ReMo3S3Se2Te3 (Cm) by PBE+D3(BJ) → average nearest-neighbor distance around Mo (CN = 6) 2.551 Å, average nearest-neighbor distance around Re (CN = 6) 2.571 Å
iron diantimonide (I4/mcm), Co substitutional on Fe, 1 in every 8 substituted by GGA-PBEsol → lattice constant a 6.276 Å, c 5.665 Å, average bond length at the dopant site (10 nearest neighbors) 2.748 Å, relative change in volume per atom -0.167 %
InGaS2 (R3m), Zn substituting for In, 1 in 7 by PBE+D3(BJ) → lattice constant a 3.728 Å, c 23.09 Å, average bond length at the dopant site (4 nearest neighbors) 2.366 Å, relative change in volume per atom -2.293 %
Nb3S3TeSe2, isolated sheet by GGA-PBEsol → mean nearest-neighbour distance 2.517 Å, out-of-plane distance between the outermost atoms 3.479 Å, lattice constant a 5.870 Å, average nearest-neighbor distance around Se (CN = 3) 2.597 Å, average nearest-neighbor distance around Te (CN = 3) 2.800 Å
FeCr2S4 (Fd-3m), neutral S interstitial, 28-atom cell, from the pure elements by GGA-PBEsol → formation energy E_f 1.32 eV
Sn2Pb5GeTe2Se6 (Cm) by LDA → harmonic average of the effective mass of holes over crystal directions 0.381 mₑ
Cs3TaO8 (I-42m) by LDA → formation energy -1.73 eV atom⁻¹
VS2O8 (R3) by GGA-PBE → lattice constant a 8.416 Å, c 22.10 Å
Li2TaNbO6 (R-3) by WC → harmonic average of the effective mass of holes over crystal directions 1.721 mₑ
aluminum nitride(11-20) slab, d_slab = 4.7 Å by GGA-PBEsol → ionization potential 5.43 eV; vs measured: AlN (P63mc): ionisation energy 9.5 eV (air-exposed epitaxial film, unchanged after sputter and anneal, synchrotron ARUPS)
Ga4TeSe2S (P2/m) by PBE+D3(BJ) → harmonic average of the effective mass of holes over crystal directions 0.227 mₑ
NaAlO2 (Pna21), (010) surface, 3.5 Å film by HSE06@PBE → ionization potential 6.66 eV